{"formula": "the reaction Ru(CH2CHCHCH2)(CO)3* → Ru(CH2CHCHCH)(CO)3* + H* on Ru(0001) precovered with 7.5 NH per nm²", "case": "1.59 nm² cell", "xc": "optB88-vdW//rev-vdW-DF2", "remark": "the same calculation in rev-vdW-DF2 missed its lab check on clean surfaces' barriers; the layer has a lower arrangement that the search missed", "apparent activation energy relative to the gas-phase reactant [eV]": -2.09}